With PBEsol, we obtain for Fe6B3N2 (space group R-3m, rhombohedral) (at 6 GPa) an electronic DOS in a window of about ±0.4 eV centered on the Fermi energy of 0.849 states/eV per atom, a DOS spin polarization near EF of -20.35 % and a largest local spin magnetic moment μ_spin of 1.404 μ_B. Calculations on ordered TiReS3.5Te0.5 (space group Pm, monoclinic) with r2SCAN+D3(BJ) yield an electronic DOS in a window of about ±0.4 eV centered on the Fermi energy of 0.285 states/eV per atom, a modulus of rigidity (Hill average) of 32.78 GPa, a Hill-averaged Young's modulus of 81.08 GPa and a ν_VRH of 0.236. Calculations on Au5Co (space group Cmmm) (spins alternating (001) planes) with PBEsol yield an electronic DOS in a window of about ±0.4 eV centered on the Fermi energy of 0.868 states/eV per atom, a largest local spin magnetic moment μ_spin of 1.778 μ_B and a ΔE vs. the FM-initialized calculation of -7.78 meV per Co atom. With HSE06, we obtain for Nb4WCr3N4 (space group Amm2, orthorhombic) (-0.5% uniaxial strain along [100]) an electronic DOS in a window of about ±0.4 eV centered on the Fermi energy of 0.269 states/eV per atom, an elastic strain energy of 0.431 meV/atom and a uniaxial tensile stress (negative in compression) of -2.504 GPa. Calculations on Sb2O5 (space group Cmmm, orthorhombic) with PBEsol yield an electronic DOS in a window of about ±0.4 eV centered on the Fermi energy of 0.210 states/eV per atom and a total energy with respect to the C2/c structure of 107.1 meV/atom. With r²SCAN, we obtain for PdPt3Si4 (space group P-1, triclinic) (-1.5% uniaxial strain along [100]) an electronic DOS in a window of about ±0.4 eV centered on the Fermi energy of 0.234 states/eV per atom, an elastic strain energy of 2.109 meV/atom and a uniaxial tensile stress (negative in compression) of -2.990 GPa. With LDA, we obtain for Ti2MnFe (space group P4/mmm, tetragonal) (P4/mmm order with 33% unlike pairs) an electronic DOS in a window of about ±0.4 eV centered on the Fermi energy of 0.804 states/eV per atom, a DOS spin polarization near EF of -12.90 % and a largest local spin magnetic moment μ_spin of 0.339 μ_B. With PBEsol, we obtain for U2Cu4Bi5 (space group I4/mmm, tetragonal) (remark: not the ground state) an electronic DOS in a window of about ±0.4 eV centered on the Fermi energy of 1.373 states/eV per atom, a DOS spin polarization near EF of 69.67 % and a largest local spin magnetic moment μ_spin of 2.098 μ_B. With N12, we obtain for IrGa4Al (space group I4/mcm, tetragonal) an electronic DOS in a window of about ±0.4 eV centered on the Fermi energy of 0.368 states/eV per atom. Calculations on ordered Sn1.25Si0.75Pb (space group P3m1, trigonal) with LAK yield an electronic DOS in a window of about ±0.4 eV centered on the Fermi energy of 0.174 states/eV per atom. With r²SCAN, we obtain for SnPt2MoSe8 (space group P2/m) an electronic DOS in a window of about ±0.4 eV centered on the Fermi energy of 0.337 states/eV per atom. With PBEsol, we obtain for Ti3TaMn4 (space group C2/m, monoclinic) an electronic DOS in a window of about ±0.4 eV centered on the Fermi energy of 1.049 states/eV per atom, a modulus of rigidity (Hill average) of 90.43 GPa, a Hill-averaged Young's modulus of 237.8 GPa, a maximum phonon frequency at Γ (simulation cell) of 304.6 cm⁻¹, an E − E(Pmmm ordering) of -2.548 meV/atom and a ν_VRH of 0.315. With TPSS, we obtain for Ti2CN (space group P-3m1, trigonal) (P-3m1 order with 100% unlike pairs) an electronic DOS in a window of about ±0.4 eV centered on the Fermi energy of 0.405 states/eV per atom. With r²SCAN, we obtain for Y5NbZn6 (space group Immm, orthorhombic) an electronic DOS in a window of about ±0.4 eV centered on the Fermi energy of 0.734 states/eV per atom. Calculations on TaPt6Pb (space group Cmmm) (P4/mmm order) with PBEsol yield an electronic DOS in a window of about ±0.4 eV centered on the Fermi energy of 0.557 states/eV per atom. With PBEsol, we obtain for Nb3SnTe6 (space group P6322, hexagonal) an electronic DOS in a window of about ±0.4 eV centered on the Fermi energy of 0.505 states/eV per atom. Calculations on Pd5AuSn3 (space group P63/mcm) (at 7.5 GPa) with PBEsol yield an electronic DOS in a window of about ±0.4 eV centered on the Fermi energy of 0.317 states/eV per atom. With mBEEF, we obtain for ordered VPtSe2.5Te1.5 (space group P3m1, trigonal) (spins ferromagnetic) an electronic DOS in a window of about ±0.4 eV centered on the Fermi energy of 0.511 states/eV per atom, a DOS spin polarization near EF of 56.38 % and a largest local spin magnetic moment μ_spin of 1.951 μ_B. Calculations on CrHgTe4 (space group P2/m, monoclinic) with PBEsol yield an electronic DOS in a window of about ±0.4 eV centered on the Fermi energy of 0.506 states/eV per atom and a largest local spin magnetic moment μ_spin of 2.632 μ_B. With AM05, we obtain for ordered Sn2ZnS1.5Se1.5 (space group C2/m, monoclinic) (at 6 GPa) an electronic DOS in a window of about ±0.4 eV centered on the Fermi energy of 0.150 states/eV per atom. With r²SCAN, we obtain for SrCaPd2CuGe3 (space group P1, triclinic) (+1% uniaxial strain along [001]) an electronic DOS in a window of about ±0.4 eV centered on the Fermi energy of 0.519 states/eV per atom, an elastic strain energy of 0.323 meV/atom and a uniaxial tensile stress (negative in compression) of 0.551 GPa. With LAK, we obtain for ordered MoIn0.5Ga0.5O4 (space group Imm2, orthorhombic) (at 7.5 GPa) an electronic DOS in a window of about ±0.4 eV centered on the Fermi energy of 0.201 states/eV per atom, a DOS spin polarization near EF of 91.91 % and a largest local spin magnetic moment μ_spin of 1.270 μ_B. With r²SCAN, we obtain for Fe5Co6In (space group Immm, orthorhombic) (+1.6% biaxial strain in the (001) plane) an electronic DOS in a window of about ±0.4 eV centered on the Fermi energy of 0.261 states/eV per atom, a DOS spin polarization near EF of 12.42 %, a largest local spin magnetic moment μ_spin of 3.124 μ_B, an elastic strain energy of 7.437 meV/atom and an average in-plane stress (tensile positive) of 5.897 GPa. Calculations on SnSi7C3Ge5 (space group R3m, rhombohedral) (+1.5% shear strain between [1-100] and [11-20]) with r²SCAN yield an electronic DOS in a window of about ±0.4 eV centered on the Fermi energy of 0.087 states/eV per atom, an elastic strain energy of 0.774 meV/atom and a shear stress σs of 0.898 GPa. Calculations on NbVF6 (space group I4/mmm) with BEEF-vdW yield an electronic DOS in a window of about ±0.4 eV centered on the Fermi energy of 0.495 states/eV per atom and a largest local spin magnetic moment μ_spin of 2.398 μ_B. With r²SCAN, we obtain for SrIrRhO6 (space group P-31m) an electronic DOS in a window of about ±0.4 eV centered on the Fermi energy of 0.639 states/eV per atom, a DOS spin polarization near EF of 7.26 % and a largest local spin magnetic moment μ_spin of 0.508 μ_B. Calculations on CaCoNiSi2 (space group Imma, orthorhombic) with SCAN yield an electronic DOS in a window of about ±0.4 eV centered on the Fermi energy of 0.550 states/eV per atom. Calculations on Y2Au2ZnHg2 (space group P-1, triclinic) with HSE06 (remark: doubtful: a label or description may not fit the structure that was computed) yield an electronic DOS in a window of about ±0.4 eV centered on the Fermi energy of 0.430 states/eV per atom. Calculations on VGa2 (space group Fddd) with r2SCAN+rVV10 yield an electronic DOS in a window of about ±0.4 eV centered on the Fermi energy of 0.667 states/eV per atom. Calculations on Fe6Co2Pt3Ni (space group Amm2, orthorhombic) (+0.75% biaxial strain in the (100) plane) with PBEsol yield an electronic DOS in a window of about ±0.4 eV centered on the Fermi energy of 1.028 states/eV per atom, a DOS spin polarization near EF of -30.17 %, a largest local spin magnetic moment μ_spin of 2.742 μ_B and an average in-plane stress (tensile positive) of 1.376 GPa. With r2SCAN+rVV10, we obtain for Sc2NiIn8 (space group P4/mmm, tetragonal) an electronic DOS in a window of about ±0.4 eV centered on the Fermi energy of 0.387 states/eV per atom. With r2SCAN+rVV10, we obtain for Co2P (space group I4/mmm) (remark: doubtful) an electronic DOS in a window of about ±0.4 eV centered on the Fermi energy of 0.541 states/eV per atom.